crystal  case  theory  remark  electric quadrupole coupling constant C_Q of the O-17 nucleus [MHz]  ηQ
InGaZnO4 in the amorphous phase  O atom (bonded to 1 Ga and 2 Zn; 3.93 Å from the defect) at an O vacancy (charge +2; the missing O was bonded to 3 In and 1 Ga; nearest metals Ga at 2.1 Å, In at 2.3 Å, In at 2.4 Å, In at 2.5 Å and Zn at 3.1 Å)  r²SCAN  such values missed their lab check; a learned potential made the glass; includes a lasting rearrangement of the glass  -2.58  0.88